Calculated properties

compound & symmetry & theory & remark & energy of mixing from HfS2Cl2 and HfTe2Cl2 in the C2/m structure [meV/atom] \\
\hline
Hf2TeS3Cl4 & Cm & MACE-MPA-0 (machine-learned potential) & doubtful: it includes the strain energy of another functional's geometry & 14.88 \\